LaYCu2Se4 (P-3m1, No. 164) | BLYP | mean atomic volume: 33.4 Å3/atom
Cs2KRbAu4Se4 (Imm2, No. 44) | DSH | theoretical electronic band gap: 3.46 eV
Mg3CuZn2 (P4/mmm) | r²SCAN | electronic density of states near the Fermi level (within about 0.2 eV): 0.283 states/eV per atom | orientationally averaged unscreened plasma frequency: 8.334 eV | basal-plane Drude plasma energy ħω_p: 8.281 eV | intraband plasma frequency ω_p (E ∥ c): 8.439 eV | product of resistivity and electron mean free path, averaged over directions: 9.142 10⁻¹⁶ Ω m² | resistivity–mean free path product in the basal plane: 9.160 10⁻¹⁶ Ω m²
Ba2Mn2Ni2Sb3As (C2, No. 5) | vdW-DF-cx | magnetization M: 0.63 μB per atom